Simulation summary

Task: estimate the Stillinger-Weber (force field) result for ordered CdS0.5Se0.25Te0.25 (010) in Cm (t_film = 10.7 Å).
Answer: γ_surf 0.75 J m⁻²

Q: What does DFT (PBE) give for Ni2CaSi (10-10) in P63/mmc (t_film = 6.8 Å) (remark: doubtful: it includes the strain energy of another functional's geometry)?
A: The γ_surf is 1.64 J m⁻².